First-principles data

Calculations on Sr₇Ge₂Te₂S₇ (P3m1, #156) with r2SCAN with independent particles and HSE06's gap yield a limiting solar efficiency of a film 50 nm thick of 20.6 %.
With an independent-particle absorption spectrum (r2SCAN+rVV10, shifted to HSE06's gap), we obtain for CsInBr2Cl (I4/mmm) a limiting solar efficiency of a film 50 nm thick of 9.5 %, a birefringence at 589 nm of 0.598, a refractive index at 589 nm of 4.69 and a theoretical height of the onset of absorption above the band gap of 0.75 eV.
Calculations on AuRbBr₂Cl (C2/m, #12) with an independent-particle absorption spectrum (r2SCAN+rVV10, shifted to HSE06's gap) yield a limiting solar efficiency of a film 50 nm thick of 19.4 %, a birefringence at 589 nm of 0.744, a refractive index at 589 nm of 1.43 and a theoretical height of the onset of absorption above the band gap of 0.09 eV.
With r2SCAN with independent particles and HSE06's gap, we obtain for BaGeTeS (Pmn21) a limiting solar efficiency of a film 50 nm thick of 22.2 %.